Simulation summary

- Si2ON2 (Cmc21), P on N's site: r²SCAN, against HSE06's band edges donor depth below Ec 5.69 eV, acceptor ionisation energy (EA − EV) 5.79 eV, deepest defect transition level, from the nearer of the VBM and CBM 0.92 eV